compound, symmetry, case, functional, remark, result
(100) TiNiSi2 surface, No. 31, 9.5 Å slab, LDA, -, density of electronic states g(E) within roughly 0.2 eV on either side of the Fermi level 0.470 states/eV per atom
Ti7Nb3Si6, No. 189, "Zr_Ti defect (15-fold site), substitution level 1/14", PBEsol, -, substitution energy E_sub -0.24 eV
Pt3S2Se4, C2/m, "neutral Pt vacancy (next to 4 S and 2 Se), 27-atom cell", PBE+D3(BJ), -, density of electronic states g(E) within roughly 0.4 eV on either side of the Fermi level 0.360 states/eV per atom
ScAlO3, No. 12, -, RPBE, doubtful, hole eff. mass (directional harmonic avg.) 2.362 m0
Na2Se, -, "(110) thin film, thickness of about 10 Å, with substitution of the outermost Na by Ag", r2SCAN, -, electron affinity (EA) 4.83 eV
ordered PbS0.5Te0.5, No. 166, -, PBEsol, -, hole eff. mass (directional harmonic avg.) 0.105 m0
ThNi2P2, No. 129, -, PBEsol, -, density of electronic states g(E) within roughly 0.2 eV on either side of the Fermi level 0.452 states/eV per atom
LiInSe2, Pna21, "(010) surface, 17.1 Å film", PBEsol+D3(BJ), doubtful: it includes the strain energy of another functional's geometry, surface formation energy 0.58 J/m^2